As measured, SiC (hexagonal, P63mc) has a mean surface energy of 3 J/m². Within PBE+D3, the (10$\bar{1}$0) surface of SiC (P6$_3$/mmc) (12.4 Å film) (remark: doubtful: it includes the strain energy of another functional's geometry) is found to have a surface energy of 3.49 J/m2. Within PET-OMAD-S (machine-learned potential), the (11$\bar{2}$0) surface of Ge$_3$C (P6$_3$mc) (7.3 Å film) is found to have a surface energy of 0.70 J/m2. The (100) surface of CsCNO (Pnma) (7.8 Å film) was studied in MACE-MPA-0 (machine-learned potential), where its surface energy equals 0.18 J/m2. Within DFT (PBE), the (11$\bar{2}$0) surface of ordered Ga$_{0.8}$Al$_{0.2}$Sb (R3m) (8.8 Å film) is found to have a surface energy of 0.46 J/m2.